Calculations on Bi adatom on a free-standing 1T-HfSe2 monolayer with a nearest-neighbour Se divacancy across the layer, one vacancy in the top and one in the bottom face (as adsorbed, periodic sheet model with 46 atoms) with HSE06+rVV10 on r2SCAN+rVV10 geometries (remark: the spin state depends on the k-mesh) yield a highest filled level relative to the vacuum (on the atom's side) of -5.08 eV and a lowest empty level relative to the vacuum (on the atom's side) of -4.76 eV.
With DFT (r2SCAN), we obtain for interstitial H at the interfaces of Si3N4 on both polar surfaces of GaN (2.5 Å into the amorphous Si3N4 from interface 2, the N face, (000-1), of GaN against Si3N4, bonded to 1 N at charge +1, bonded to 1 Si at charge -1, Fermi level at the VBM of GaN, against H2 molecules) (remark: one site in one model; not checked against measurements) a formation energy (charge +1) of -2.89 eV.